Pb4SnSe5 (R-3m), (11-20)-oriented surface, 8.7 Å thick / PBE / electron affinity 3.65 eV
indium monoselenide (InSe), 2D sheet / HSE06 / electron affinity 3.71 eV
ordered In0.2Ga0.8As (Imm2), (100)-oriented surface, 8.3 Å thick / WC / electron affinity 3.78 eV
PdSeS (Pca2_1), (100)-oriented surface, 8.5 Å thick / PBEsol / electron affinity 5.07 eV
Sb3GaSe2S2Te2, 2D sheet / HSE06 (remark: doubtful) / electron affinity 4.44 eV
SnSSe (P3m1), sheet, 1 layer / PBE+D3(BJ) (remark: doubtful) / electron affinity 5.05 eV
Ge3SSeTe, 2D sheet / LDA (remark: doubtful) / electron affinity 5.84 eV
Cd2HgS2Te (P3m1), (11-20)-oriented surface, 6.4 Å thick / PBE / electron affinity 3.94 eV
Bi4S3Se3, sheet / rVV10 / electron affinity 4.49 eV
BiSb3S2Te4 (Cm), (010)-oriented surface, 8.3 Å thick / HSE03 / electron affinity 3.95 eV
O1-NiO2 (P-3m1), sheet, 3 layers / rev-vdW-DF2 / electron affinity 7.34 eV
copper(I) chloride (CuCl), slab cut parallel to the (110) plane, t ≈ 9 Å, outermost Cl atoms replaced with I / PBEsol / electron affinity 3.79 eV
MoAsBr, 2D sheet / LDA (remark: doubtful) / electron affinity 5.33 eV
α-quartz GeO2 (P3221), (0001) surface, 5.8 Å film / PBEsol / electron affinity 6.35 eV
ordered Sb2Se0.5Te2.5 (C2/m), (010)-oriented surface, 4.2 Å thick / PBEsol / electron affinity 3.71 eV
NaLiSiH6 (F-43m), (110)-oriented surface, 7.5 Å thick / r2SCAN / electron affinity 2.56 eV
ordered Cd0.5Hg0.5S0.5Te0.5 (P3m1), (11-20)-oriented surface, 8.7 Å thick / PW91 / electron affinity 4.13 eV
LaSH (P4/nmm), (100)-oriented surface, 8.1 Å thick / PBE / electron affinity 2.86 eV
ordered AlP0.4As0.6 (R3m), (11-20)-oriented surface, 8.0 Å thick / PBE+D4 / electron affinity 4.17 eV
CuPt-ordered InSb0.5As0.5, (11-20)-oriented surface, 8.9 Å thick / PBEsol / electron affinity 4.02 eV
ordered Mg0.5Zn0.5Se (P3m1), (11-20)-oriented surface, 4.1 Å thick / HSE06@PBE / electron affinity 3.12 eV
SnGe3 (R3m), (11-20) surface, 8.3 Å film, hydrogen-capped / PBE+D3(BJ) / electron affinity 3.51 eV
Ga2NAs (P3m1), (11-20) surface, 7.1 Å film / PBEsol / electron affinity 4.37 eV
ordered GaP0.2As0.8 (R3m), (11-20)-oriented surface, 4.0 Å thick / PBE / electron affinity 3.70 eV